DFT results

| Formula | Space group | Functional | B0 [GPa] |
|---|---|---|---|
| MgHfCu2Ga2 | P-3m1 | PET-OMAD-S (machine-learned potential) | 84 |